When Hf4C3N [Pm-3m, No. 221] is calculated with DFT-PBE (remark: doubtful: it includes the strain energy of another functional's geometry), the ΔH_mix relative to HfC (Fm-3m) and HfN (Fm-3m) is -59.09 meV atom⁻¹.